Formula & Symmetry & Theory & Result & experiment \\
\hline
zinc-blende GeSi & - & GFN1-xTB (tight binding) & G$_{H}$ 39.00 GPa; VRH Young's modulus 99.99 GPa; second-order elastic constant C$_{11}$ 114.3 GPa; second-order elastic constant C$_{12}$ 57.39 GPa; second-order elastic constant C$_{44}$ 48.18 GPa; polycrystalline Poisson's ratio ν (Hill average) 0.282 & - \\
HfSi$_{4}$Ti$_{2}$Zr & Pm, monoclinic & SevenNet-0 (machine-learned potential) & G$_{H}$ 62.25 GPa; VRH Young's modulus 162.6 GPa; polycrystalline Poisson's ratio ν (Hill average) 0.306 & - \\
BeCdO$_{2}$ & Pmn2$_{1}$, orthorhombic & DFT-PBEsol & G$_{H}$ 63.15 GPa; VRH Young's modulus 165.3 GPa & - \\
CsKSe & F$\bar{4}$3m, cubic & DFT-PBEsol & G$_{H}$ 5.18 GPa; VRH Young's modulus 13.98 GPa; second-order elastic constant C$_{11}$ 25.99 GPa; second-order elastic constant C$_{12}$ 10.08 GPa; second-order elastic constant C$_{44}$ 3.86 GPa & - \\
CGePb$_{2}$ & R3m, rhombohedral & PET-OMat-S (machine-learned potential) & G$_{H}$ 16.09 GPa; VRH Young's modulus 43.10 GPa; second-order elastic constant C$_{11}$ 62.58 GPa; second-order elastic constant C$_{12}$ 32.55 GPa; second-order elastic constant C$_{13}$ 35.52 GPa; second-order elastic constant C$_{33}$ 72.20 GPa & - \\
In2GaP2Sb & P3m1 & PET-OMAD-S (machine-learned potential) & G$_{H}$ 23.99 GPa; VRH Young's modulus 63.08 GPa; second-order elastic constant C$_{11}$ 87.23 GPa; second-order elastic constant C$_{12}$ 42.35 GPa; second-order elastic constant C$_{13}$ 34.08 GPa; second-order elastic constant C$_{33}$ 117.7 GPa & - \\
Ge$_{3}$Si$_{5}$ & P$\bar{4}$3m, cubic & DFT (LDA) & G$_{H}$ 63.36 GPa; VRH Young's modulus 153.5 GPa; polycrystalline Poisson's ratio ν (Hill average) 0.211; Vickers hardness (empirical model) 9.567 GPa; polycrystalline longitudinal sound velocity 6.878 km s⁻¹; S-wave velocity of the polycrystalline material 4.161 km s⁻¹ & - \\
W & Im-3m & MACE-MPA-0 (machine-learned potential) & G$_{H}$ 150.8 GPa; VRH Young's modulus 398.1 GPa; second-order elastic constant C$_{11}$ 586.7 GPa; second-order elastic constant C$_{12}$ 258.7 GPa; second-order elastic constant C$_{44}$ 142.7 GPa; polycrystalline Poisson's ratio ν (Hill average) 0.320 & shear modulus = 150 GPa (soft), Young's modulus = 411 GPa (isotropic), C11 = 522.7 GPa (bcc, 298 K), C12 = 198 GPa (bcc), C44 = 160 GPa (bcc), Poisson's ratio = 0.28 (bcc) \\